Computed values

Q: What does r2SCAN meta-GGA give for the (001) surface of Ta$_6$B$_4$C$_5$ (C2/m)?
A: The E$_{vac}$ − E$_F$ is 6.49 eV.

Task: estimate the r2SCAN meta-GGA result for the (130) surface of Sc$_2$ZrGe$_3$ (Pnma).
Answer: E$_{vac}$ − E$_F$ 3.83 eV

Q: What does r2SCAN meta-GGA give for the (010) surface of Sm$_3$BCN$_4$ (Imm2)?
A: The E$_{vac}$ − E$_F$ is 2.94 eV.

Task: estimate the r2SCAN meta-GGA result for the (302) surface of Sr$_3$CuZn$_2$Si$_3$ (Cmcm).
Answer: E$_{vac}$ − E$_F$ 3.49 eV